First-principles data

Compound  Symmetry  Theory  Remark  Electron band mass [m0]
LiCuAl₂SeTe₃  P1, No. 1  DFT-r2SCAN  -  0.23
Li₃TaTe₄  P4̄3m, No. 215  DFT-PBEsol  -  1.23
SrGe₂Br₅Cl  Cm, No. 8  r2SCAN+rVV10  -  0.67
ordered BeGeP₁.₅As₀.₅  C2, No. 5  mBEEF  -  0.36
Pb2PtS6  C2/m  r2SCAN+rVV10  -  0.51
Sn3N4  R-3m  DFT-r2SCAN  -  0.07
LiCuHfBr₆  R3, No. 146  DFT-PBEsol  doubtful  1.50
KYIn₂I₂Cl₄  P1, No. 1  DFT-r2SCAN  doubtful: two programs disagree under PBEsol  0.81